First-principles data

Within DFT-r2SCAN, an In atom (bonded to 6 O; 3.42 Å from the defect) at an O vacancy (charge 0; the missing O was bonded to 1 In, 1 Ga and 1 Zn; nearest metals Ga at 1.5 Å, Zn at 1.8 Å, In at 1.8 Å, In at 3.4 Å and Zn at 3.4 Å) in a-InGaZnO4 (cooling rate 3 K/ps) (remark: such values missed their lab check, which had only other elements; a learned potential made the glass) is found to have a quadrupole coupling C_Q of ¹¹⁵In of 343 MHz and a field-gradient asymmetry η of 0.31.